Calculated properties

DFT-LDA predicts that layered hexagonal (held flat) GaN with In on 16.7% of the cation sites (clamped to the wurtzite phase's (0001) plane at -1% biaxial strain, one quasi-random Ga40In8N48 cell) (remark: not checked against measurements) has a film energy relative to the wurtzite-type film of 603.8 meV per formula unit.